A surface Y atom (bonded to 5 O, and to O of the adsorbate; 1.0 Å below the adsorbate-free surface's top heavy atom; one of 3 alike) beside reacted HCOOH (split into CHO2 (on Y) and H (on O)) on bixbyite Y2O3 exposing an adsorbate-free (111) plane (surface concentration Γ = 0.52 nm⁻²) was studied in PBEsol ΔSCF on r2SCAN+rVV10 geometries (remark: its lab check passed, but had no case like this; other products may be lower; less sure for a transition metal in a compound), where its ΔBE(Y 3d5/2) vs. the substrate peak equals 0.30 eV.